{"compound": "Ag2CdS2Se2Sn", "space_group": "#4", "method": "r2SCAN+rVV10", "density ρ [g/cm^3]": 5.39, "energy relative to competing phases [meV per atom]": 15, "E_coh per atom [eV per atom]": 3.25}
{"compound": "As16Bi31MoS32", "space_group": "#6", "method": "r2SCAN+rVV10", "density ρ [g/cm^3]": 7.16, "energy relative to competing phases [meV per atom]": 54, "E_coh per atom [eV per atom]": 3.18, "density of states at the Fermi level [per eV per atom]": 0.00}
{"compound": "OTi3Zn2", "space_group": "#213", "method": "r2SCAN", "density ρ [g/cm^3]": 6.11, "energy relative to competing phases [meV per atom]": -6, "E_coh per atom [eV per atom]": 4.46, "density of states at the Fermi level [per eV per atom]": 0.65}
{"compound": "B2Ta2W", "space_group": "#59", "method": "r2SCAN", "density ρ [g/cm^3]": 15.49, "energy relative to competing phases [meV per atom]": 26, "E_coh per atom [eV per atom]": 7.93, "density of states at the Fermi level [per eV per atom]": 0.23}
{"compound": "GaMg2NaTe4", "space_group": "#31", "method": "r2SCAN+rVV10", "density ρ [g/cm^3]": 4.01, "energy relative to competing phases [meV per atom]": 29, "E_coh per atom [eV per atom]": 3.07}
{"compound": "CsPrTe2", "space_group": "#166", "method": "r2SCAN+rVV10", "density ρ [g/cm^3]": 5.24, "energy relative to competing phases [meV per atom]": -104}
{"compound": "ZrNi4Cu", "space_group": "F-43m", "method": "r2SCAN", "density ρ [g/cm^3]": 8.73, "energy relative to competing phases [meV per atom]": -38, "E_coh per atom [eV per atom]": 5.04, "density of states at the Fermi level [per eV per atom]": 0.59}
{"compound": "Ba2SF2", "space_group": "P-3m1", "method": "r2SCAN+rVV10", "density ρ [g/cm^3]": 4.65, "energy relative to competing phases [meV per atom]": 16, "E_coh per atom [eV per atom]": 5.36}
{"compound": "IrPt3Si2", "space_group": "#122", "method": "r2SCAN", "density ρ [g/cm^3]": 15.26, "energy relative to competing phases [meV per atom]": -37, "E_coh per atom [eV per atom]": 6.37, "density of states at the Fermi level [per eV per atom]": 0.15}
{"compound": "Sc2IF5", "space_group": "P4/mbm", "method": "r2SCAN", "density ρ [g/cm^3]": 3.03, "energy relative to competing phases [meV per atom]": 26, "E_coh per atom [eV per atom]": 5.48}
{"compound": "Bi2ZnV2O9", "space_group": "Cmc21", "method": "r2SCAN+rVV10", "density ρ [g/cm^3]": 6.85, "energy relative to competing phases [meV per atom]": 141, "E_coh per atom [eV per atom]": 4.98}
{"compound": "Co8Se18Ti", "space_group": "#166", "method": "r2SCAN+rVV10", "density ρ [g/cm^3]": 6.50, "E_coh per atom [eV per atom]": 3.87, "density of states at the Fermi level [per eV per atom]": 0.41}
{"compound": "RbLuO2", "space_group": "P63/mmc", "method": "r2SCAN+rVV10", "density ρ [g/cm^3]": 7.54, "energy relative to competing phases [meV per atom]": -130, "E_coh per atom [eV per atom]": 5.76, "experimental value": "RbLuO2 (R-3m): density = 7.6 g/cm³"}
{"compound": "Ni6SbSn", "space_group": "#187", "method": "r2SCAN", "density ρ [g/cm^3]": 9.81, "energy relative to competing phases [meV per atom]": 22, "E_coh per atom [eV per atom]": 4.32, "density of states at the Fermi level [per eV per atom]": 0.56}
{"compound": "Ni5Pt4", "space_group": "#12", "method": "r2SCAN", "density ρ [g/cm^3]": 15.18, "energy relative to competing phases [meV per atom]": 34, "E_coh per atom [eV per atom]": 5.20, "density of states at the Fermi level [per eV per atom]": 0.71}
{"compound": "Bi15GdSSe16Te15", "space_group": "#1", "method": "r2SCAN+rVV10", "density ρ [g/cm^3]": 7.22, "energy relative to competing phases [meV per atom]": 67, "E_coh per atom [eV per atom]": 2.99}
{"compound": "NiAs-type MgSe", "method": "r2SCAN+rVV10", "density ρ [g/cm^3]": 4.21, "energy relative to competing phases [meV per atom]": 13, "E_coh per atom [eV per atom]": 3.72, "experimental value": "MgSe (halite type, Fm-3m): density = 4.27 g/cm³; MgSe (phase not stated): cohesive energy = 662 kJ/mol (heats of formation)"}
{"compound": "Co3SbTe2", "space_group": "#63", "method": "r2SCAN", "density ρ [g/cm^3]": 8.31, "energy relative to competing phases [meV per atom]": 108, "E_coh per atom [eV per atom]": 3.57, "density of states at the Fermi level [per eV per atom]": 0.43}
{"compound": "HfZr2", "space_group": "#191", "method": "r2SCAN", "density ρ [g/cm^3]": 8.84, "energy relative to competing phases [meV per atom]": -19, "E_coh per atom [eV per atom]": 5.96, "density of states at the Fermi level [per eV per atom]": 0.67}
{"compound": "Al8BaBe4CsLaMg4N16Sr", "space_group": "#82", "method": "r2SCAN", "density ρ [g/cm^3]": 4.22, "E_coh per atom [eV per atom]": 4.99}
{"compound": "Nb7PdSe", "space_group": "P4/nmm", "method": "rev-vdW-DF2", "density ρ [g/cm^3]": 8.63, "energy relative to competing phases [meV per atom]": 17, "density of states at the Fermi level [per eV per atom]": 0.87}
{"compound": "KMoO3F", "space_group": "P21/m", "method": "r2SCAN", "density ρ [g/cm^3]": 3.52, "energy relative to competing phases [meV per atom]": 6, "E_coh per atom [eV per atom]": 5.07}
{"compound": "CH2BPS", "space_group": "#156", "method": "r2SCAN+rVV10", "density ρ [g/cm^3]": 2.04, "E_coh per atom [eV per atom]": 4.34}
{"compound": "Pd2Se4Si", "space_group": "#87", "method": "rev-vdW-DF2", "density ρ [g/cm^3]": 5.82, "energy relative to competing phases [meV per atom]": 28}